SrRh2H7 (#65) by derived from the RPA on the volume (on r2SCAN's orbitals) -> density by the RPA 5.696 g/cm³
ZrTaC2 (#166) by derived from the RPA on the volume (on r2SCAN's orbitals) -> density by the RPA 10.37 g/cm³
Al4GeO8 (#12) by derived from the RPA on the volume (on r2SCAN's orbitals) -> density by the RPA 3.953 g/cm³; vs measured: Al4GeO8 (phase not stated): density 3.63 g/cm³
SrIr2Ge2 (#139) by derived from the RPA on the volume (on r2SCAN's orbitals) -> density by the RPA 10.94 g/cm³